1. low-density amorphous InGaZnO4 (5.53 g/cm³), O atom (bonded to 2 In and 1 Zn; 3.31 Å from the defect) at an O vacancy (charge 0; the missing O was bonded to 3 In; nearest metals In at 1.8 Å, In at 2.3 Å, In at 2.3 Å, Ga at 3.6 Å and Zn at 3.6 Å): LAK on r2SCAN geometries (remark: such values missed their lab check; a learned potential made the glass) ¹⁷O quadrupolar coupling constant C_Q 5.28 MHz